Task: estimate the r2SCAN result for tetragonal Ni2YGe3 (space group I4/mmm).
Answer: modulus of rigidity 61 GPa and tensile modulus 158 GPa